First-principles data

HSE06 ΔSCF on r2SCAN geometries gives a N-for-C substitution next to a Be-for-Si substitution in 4H-SiC (4H polytype, charge -1, on the Si site with 4 C at 1.89 to 1.90 Å and the C site with 4 Si at 1.88 to 1.90 Å, atom: Si with 1 N at 1.82 Å and 3 C at 1.88 to 1.89 Å, 1.8 Å from the defect) (remark: such values missed their lab check; the frozen core may make Si's shifts 10 to 20% too large) a Si 2p core-level shift relative to the same site in the perfect crystal of 0.21 eV and a Si 2p core-level binding energy shift relative to the average over Si sites in the perfect crystal of 0.19 eV.
HSE06 predicts that an N dangling bond (backed by three Al) with Se in place of the N near the interface of Al2O3 on Al0.25Ga0.75N(0001) (1.3 Å into the Al0.25Ga0.75N from interface 2, the N face, (000-1), of Al0.25Ga0.75N against Al2O3) (remark: one site in one model) has a net spin moment, q = +1 of 1 Bohr magnetons, a nearest-neighbour distance of the Se atom (Se–Al), q = +1 of 2.316 Å, a net atomic charge on the Se atom from IAO population analysis, charge state +1 of -0.18 e and a largest local magnetic moment by Hirshfeld analysis, on N, charge state +1 of 0.71 Bohr magnetons.
r2SCAN (VASP) gives N on Si's site at the I3 (T2) stacking fault on (0001) in Si (P63/mmc) (charge +1, relative to its site in the bulk) (remark: not checked against measurements) a segregation energy in a hexagonally stacked layer 1.2 Å from the fault centre of -0.030 eV, a site energy at 2.0 Å from the fault center (cubic stacking) of -0.028 eV, a site energy at 4.3 Å from the fault center (cubic stacking) of -0.032 eV, a segregation energy in a hexagonally stacked layer 5.1 Å from the fault centre of -0.003 eV and a segregation energy in a hexagonally stacked layer 13.8 Å from the fault centre of 0.000 eV.
HSE06 ΔSCF on r2SCAN+rVV10 geometries predicts that an O atom (bonded to C, and to Al of the surface; O-C 1.24 Å, O-surface Al 1.95 Å) of intact adsorbed dicobalt hexacarbonyl tert-butylacetylene on bare α-Al2O3(0001) (coverage 0.73 per nm²) (remark: its lab check passed, but had no case like this; a bond of the surface opens; less sure, as electrons probably drifted into a level that the hole pulls down) has an O 1s binding energy (referenced to the vacuum level of the adsorbate-free surface, calibrated to one measured line) of 537.73 eV and a XPS chemical shift of O 1s from the substrate component of 2.49 eV.
r²SCAN gives an In atom (bonded to 6 O; to 5 O without the defect; 2.87 Å from the defect) at interstitial H (charge -1; as a hydroxyl; nearest metals Zn at 2.5 Å, Zn at 2.7 Å, In at 2.8 Å, In at 2.8 Å and In at 2.9 Å) in indium zinc oxide (amorphous, 5 In per 1 Zn) (remark: such values missed their lab check, which had only other elements; a learned potential made the glass; it may ionize in a larger cell; metals trap two of the electrons, and in HSE06 such forms are almost never as stable as charge +1) a nuclear quadrupole interaction constant C_Q(¹¹⁵In) of 307 MHz and an asymmetry parameter η of the electric field gradient tensor of 0.72.
r2SCAN+rVV10 predicts that tetragonal (P4mm) PbZr0.5Ti0.5O3(001) sandwiched between LaO-terminated LaNiO3(001) electrodes under short-circuit conditions (17 cation planes thick, ending in (Zr,Ti)O2, ordered alloy, cubic perovskite LaNiO3 strained to fit the film, abrupt single-domain model, planes counted from the interface that the polarization points away from) (remark: not checked against measurements; the electrode is strained by up to 5.1%) has an out-of-plane polar off-centering of cations relative to anions in cation plane 1 of 0.31 Å, an out-of-plane polar off-centering of cations relative to anions in cation plane 2 of 0.38 Å, an out-of-plane polar off-centering of cations relative to anions in cation plane 3 of 0.29 Å, an out-of-plane polar off-centering of cations relative to anions in cation plane 4 of 0.38 Å, an out-of-plane polar off-centering of cations relative to anions in cation plane 5 of 0.29 Å and an out-of-plane polar off-centering of cations relative to anions in cation plane 6 of 0.38 Å.
LAK on r2SCAN geometries gives an O atom (bonded to 3 In; to 3 In and 1 Ga without the defect; 2.92 Å from the defect) at interstitial H (charge -1; as a hydroxyl; nearest metals Ga at 2.5 Å, In at 2.7 Å, In at 2.8 Å, In at 3.0 Å and In at 3.1 Å) in indium gallium oxide (amorphous, 2 In per 1 Ga) (remark: such values missed their lab check; a learned potential made the glass; it may ionize in a larger cell; metals trap two of the electrons, and in HSE06 such forms are almost never as stable as charge +1; includes a lasting rearrangement of the glass) a ¹⁷O quadrupole coupling constant (C_Q) of 3.64 MHz.
r²SCAN gives TiO2 (I41/amd) (anatase structure, in tension along [110], other stresses relaxed) (remark: this method missed its lab check; in r2SCAN an instability sets in before the peak) an ideal tensile strength σ_ideal at the first Cauchy stress maximum of 47.5 GPa and a σ_ideal/E of 0.262.
rev-vdW-DF2 predicts that solid Cu(C5H2F7N2)2 (C5H2F7N2 has SMILES N=C(C(F)=C([NH-])C(F)(F)F)C(F)(F)F) (molecular crystal in the P21/c structure, primitive cell of 4 formula units) (remark: this method missed its lab check on differences between like compounds; probably too high, as the crystal has no thermal expansion or disorder) has a sublimation entropy ΔS_sub at 298 K and 1 bar of 237 J/(mol K).
LDA gives monoclinic (P21/c) ZrO2 with Ga on 9.38% of the cation sites and V on 9.38% of the cation sites (stress-free, one quasi-random Zr26Ga3V3O64 cell) (remark: not checked against measurements) a direction-averaged optical permittivity of 5.57.
r2SCAN on PBEsol geometries gives random substitution of cobalt by platinum in Co1 Si2 (Fm-3m) (9% of Co sites, equivalent to 2.9 per 100 total lattice sites) an approximate relative contribution of cobalt to the PDOS at EF of 73 %, an approximate relative contribution of silicon to the PDOS at EF of 22 % and an approximate relative contribution of platinum to the PDOS at EF of 4 %.
r²SCAN predicts that interstitial H near the interface of nitrided SiO2 on Si0.75Ge0.25(110) strained to Si (on the a-SiO2 side, 5.1 Å from interface 2, bonds: 1 O at charge +1, 1 Si at charge -1) (remark: one site in one model; its depth differs with its charge; the same calculation in HSE06 missed its lab check) has an effective correlation energy U_eff at charge state 0 of -1.84 eV.
r2SCAN+rVV10 predicts that charge-compensated Ga-doped Hf0.75Zr0.25O2, space group Pbcn (No. 60), 6.25% cation-site doping, 1.56% of O sites vacant (zero pressure, one Hf23Zr7Ga2O63 SQS) (remark: not checked against measurements) has an energy above the polar orthorhombic phase (Pca2_1) of 69.5 meV per formula unit.
HSE06 on r2SCAN geometries gives an O atom (bonded to 1 In and 2 Ga; 3.19 Å from the defect) at an O vacancy holding two H (charge 0; as two H on metals; the missing O was bonded to 3 Ga; nearest metals Ga at 1.9 Å, Ga at 2.3 Å, Ga at 2.7 Å, Ga at 3.0 Å and Ga at 3.3 Å) in indium gallium oxide (amorphous, 1 In per 2 Ga) (remark: such values missed their lab check; a learned potential made the glass; includes a lasting rearrangement of the glass) a ¹⁷O quadrupole coupling constant (C_Q) of 6.08 MHz.
r²SCAN predicts that the Na interstitial next to an Al-for-Si substitution in α-quartz SiO2 (P3_221) (in the q = 0 charge state) has a Q_O (Bader, single atom at r = 3.2 Å from the defect centre) of -1.64 e, a q_Bader(O) averaged over 2 atoms 3.4 Å from the defect center of -1.64 e, a Q_Si (Bader, single atom at r = 3.5 Å from the defect centre) of 3.25 e, a Q_O (Bader, single atom at r = 3.5 Å from the defect centre) of -1.64 e, a Q_Si (Bader, single atom at r = 3.9 Å from the defect centre) of 3.25 e and a Q_Si (Bader, single atom at r = 4.0 Å from the defect centre) of 3.26 e.
DD-RSH-CAM predicts that the Ar interstitial in Al3 N4 Y1 (Cm) (ordered phase of the alloy) (remark: this charge state isn't settled) has a nearest-neighbour Ar–N distance, charge state 0 of 2.50 Å.
r2SCAN+rVV10 predicts that the etch step Cl2(g) → Cl (on 1 In and 1 O) + Cl (on 2 In), with the surface's In-O parted (Cl2 breaking its Cl-Cl bond) on pristine (111) facet of bixbyite-phase In2O3 (A_cell = 1.78 nm²) (remark: charges from the smooth valence density) has a q_Bader(reacting In) at the TS of 1.91 e and a q_Bader(reacting O) at the TS of -1.24 e.
LDA gives a bilayer of HfSSe (S-Hf-Se from the bottom) on HfSSe (Se-Hf-S from the bottom) in AcB CbA stacking (sites labeled bottom to top, uppercase for anions and lowercase for cations) (remark: not checked against measurements) a valence band maximum with respect to the top-surface vacuum level of -5.795 eV and a vacuum-aligned CBM (top-side vacuum reference) of -5.510 eV.
TASK gives the arsenic vacancy near the interface between HfO2 and In-terminated InAs(001) (site 5.0 Å inside InAs from interface 1, where the upper (001) face of InAs, terminated by cations, meets HfO2, with 4 In nearest neighbours) (remark: one site in one model; one charge is only metastable; the same calculation in HSE06 missed its lab check) a trap energy ET − EV for the +3/+1 transition, with respect to the InAs valence band of -0.17 eV, a trap energy ET − EV for the +2/+1 transition, with respect to the InAs valence band of -0.48 eV, a trap energy ET − EV for the +1/0 transition, with respect to the InAs valence band of 0.59 eV and a trap energy ET − EV for the -1/-2 transition, with respect to the InAs valence band of 1.20 eV.
HSE06 on r2SCAN geometries gives Sn on Ga's site at the As core of the perfect 60° dislocation in As1 Ga1 (F-43m) (Burgers vector 1/2⟨110⟩, line along ⟨110⟩, glide plane (111), core structure: glide set, with a 5/7 ring and a single period, one defect per 16.0 Å of line) (remark: not checked against measurements) an equilibrium charge state q at the dislocation core for EF = E_VBM + Eg/2 of 1 e and a lowest-formation-energy charge state in the bulk crystal, EF at midgap of 1 e.
HSE06-D3(BJ)//r2SCAN+rVV10 predicts that the reaction HfH2* + 2 F* → Hf vacancy + HfH2F2(g) at a top Hf atom (originally bonded to 6 F) on (-111) HfF4 surface (1.78 nm² slab cell) (remark: not checked against measurements) has a desorption energy (E_des) of the etch product of 3.07 eV.
HSE06-D3(BJ) on r2SCAN+rVV10 geometries gives a ZrSSe (S-Zr-Se from the bottom) on ZrS2 bilayer midway between AbC AcB and AbC BaC stacking (bottom-up stacking notation, uppercase anions, strained into a commensurate 1×1 cell) (remark: not checked against measurements) a Δφ (electrostatic potential in vacuum, above minus below) of -42.9 mV.
HSE06-D3(BJ)//r2SCAN+rVV10 gives the reaction Hf(CF3COO)4* → Hf vacancy + Hf(CF3COO)4(g) at a top Hf atom (originally bonded to 6 F; already out on the surface, 6.3 Å from its lattice site) on fluorinated m-HfO2(-111) with 18.3 F/nm² (with surface reconstruction, 1.31 nm² surface cell) (remark: not checked against measurements; crowded by its periodic images; includes a rearrangement of the surface; the surface has many rebuilt forms, and lower ones may exist; the surface is metastable, as it has a lower form) a desorption energy (E_des) of the etch product of 4.61 eV.
r2SCAN+rVV10 gives the etch step (*Ge)2(*GeI)GeI + H2O(g) → (*Ge)2(*GeI)Ge(OH) + HI(g) (H2O replacing I) on germanium (100) surface in the 2×1 reconstruction with one iodine atom at each end of every dimer (A_cell = 1.28 nm²) a Ge-O distance at the transition state (a bond that the reaction forms) of 1.96 Å, a I-H distance at the transition state (a bond that the reaction forms) of 2.12 Å, an oxygen–hydrogen separation in the transition state for the bond that breaks of 1.05 Å and a germanium–iodine separation in the transition state for the bond that breaks of 3.41 Å.